Task: estimate the r²SCAN result for La5Zn4 (C2/m).
Answer: NN Zn–Zn separation 2.62 Å and NN La–Zn separation 3.05 Å

Q: What does r²SCAN+rVV10 give for Ba2Ag3InBi4 (P-4m2)?
A: The stiffness coefficient c11 is 61.9 GPa, the stiffness coefficient c12 is 47.5 GPa, the stiffness coefficient c13 is 38.1 GPa, the stiffness coefficient c33 is 66.6 GPa, the stiffness coefficient c44 is 20.3 GPa and the stiffness coefficient c66 is 13.0 GPa.

Q: What does r²SCAN+rVV10 give for C₂₄H₄₈N₂O₂ (No. 2)?
A: The NN H–N separation is 1.02 Å, the NN H–O separation is 1.02 Å and the NN C–H separation is 1.09 Å.

Q: What does r²SCAN give for TiS (I41md)?
A: The interband part of Im ε(ω) at a photon energy of 3 eV is 11 and the interband part of Im ε(ω) at a photon energy of 5 eV is 7.4.

Q: What does r²SCAN shifted to the HSE06 gap give for Ho₃O₃Sb (No. 12) (remark: 4f levels left out)?
A: The theoretical absorption onset relative to the band gap is 0.73 eV, the threshold energy for direct absorption of 10 per micrometer is 1.78 eV, the direct-transition absorption coefficient α(589 nm) is 12 per μm and the photovoltaic efficiency limit of a 0.5 μm film from direct optical transitions is 14.0 %.

Task: estimate the r²SCAN+rVV10 shifted to the HSE06 gap result for β-platinum diiodide (No. 14).
Answer: n(589 nm) at 29° from the a axis 3.26, n(589 nm) at 42° from c 4.24 and index of refraction for b-polarized light (589 nm) 4.34

Q: What does r²SCAN give for Ca₃InP₃ (No. 62)?
A: The hole effective mass along the b axis is 0.29 mₑ, the c-axis hole effective mass is 1.0 mₑ and the effective mass of holes in the a direction is 1.2 mₑ.

Q: What does r²SCAN+rVV10 give for SrRh4Bi12 (Im-3)?
A: The plasma frequency is 2.33 eV, the root mean square (RMS) electron velocity on the Fermi surface is 3.48 ×10⁵ m/s and the bulk resistivity × electron mean free path is 34.7 ×10⁻¹⁶ Ω m².